Simulation summary

compound; symmetry; system; theory; remark; result
a single Rh adatom at a close-packed step of Ir(100); -; -; RPBE; -; energy change for attachment to the step from the lower terrace, relative to the terrace site -0.275 eV
HfZrO4; No. 7; copper replacing hafnium (Cu(Hf)), polar orthorhombic phase, Hf and Zr in alternate (001) planes, charge -1, spin 1, about C1 symmetry; hybrid DFT (HSE06); -; "total copper spin population 1.02 electrons; total hafnium spin population 0.00 electrons; total oxygen spin population 0.98 electrons; total zirconium spin population 0.00 electrons"
monoclinic HfO2; P21/c; Se on O's site, charge +2, on the O site with 3 Hf at 2.04 to 2.14 Å; DFT (r2SCAN); such values missed their lab check; defect-induced change in the 1s binding energy of one oxygen atom 4.3 Å from the center of the defect (initial-state model, relative to the perfect crystal) 0.64 eV
zincblende InP; No. 216; hydrogen hopping between interstitial positions, path: the lowest for long-range travel, charge +1; DFT (r2SCAN); "it may have changed its form; this method missed its lab check"; migration energy at -2% biaxial strain in the (001) plane for the most favorable orientation 0.767 eV
an extra Zn atom in hydrogenated amorphous silicon carbide (SiC:H) with 42% H; -; charge +2, Fermi level at mid-gap, mean over cells' lowest sites; PBEsol on r2SCAN geometries; "not checked against measurements; the glass is a bond-switching model; charge or spin leaves the guest in some cells"; "insertion energy relative to bulk Zn 3.96 eV; E_sol vs. isolated Zn atom 2.37 eV"
amorphous phase of InGaZnO4 (3 K/ps quench); -; O atom (neighbours Zn at 1.94 Å (which has 4 O), In at 2.07 Å (6 O), In at 2.10 Å (6 O)), defect-free, quenched sample 3, 1 eV broadening, energy scale calibrated to ZnO's measured peak; r2SCAN with a full core hole; "such values missed their lab check; a learned potential made the glass"; "oxygen K-edge XAS onset (0.25 Mb cross-section threshold) 531.46 eV; center of mass of the O K-edge XAS spectrum between 528 and 548 eV 538.23 eV; O K-edge XANES peak energy (peak 1 of 4) 533.2 eV; E_peak (O K-edge XAS, 2nd of 4 peaks) 537.4 eV; hν at O K-edge XAS peak 3 of 4 539.8 eV; location of the 4th of 4 maxima in the O K-edge absorption cross-section 544.4 eV"
Ga2O3 in the amorphous phase; -; "Ga atom (neighbours O at 1.78, 1.84, 1.85 and 1.86 Å; nearest metal Ga at 2.80 Å; 2.35 Å from the defect) at an O vacancy (charge +2; the missing O was bonded to 3 Ga; nearest metals Ga at 2.2 Å, Ga at 2.4 Å, Ga at 2.7 Å, Ga at 3.4 Å and Ga at 3.5 Å)"; DFT (r2SCAN); "not checked against measurements; a learned potential made the glass; without the cell's charged background, about 0.2 eV higher per unit of positive charge; with the core hole its sign may differ"; "Ga 1s binding energy shift in the initial-state approximation, relative to the Ga mean in the pristine film 0.11 eV; initial-state Ga 1s core-level binding energy shift relative to the same atom in the defect-free structure 0.23 eV"
aqueous conversion of [Cd(C2H4NO2)(H2O)4]⁺ (octahedral, singlet, ligand bound by 1 amine N and 1 carboxyl O) to [Cd(C2H4NO2)(H2O)3]⁺ (trigonal bipyramidal, singlet, ligand bound by 1 amine N and 1 carboxyl O); -; "balanced by liquid water; ligand, in any protonation state: glycinate"; ωB97M-V/SMD//B3LYP-D4 with no outer waters; not checked against measurements; standard free energy change ΔG° at 25 °C 6.7 kJ/mol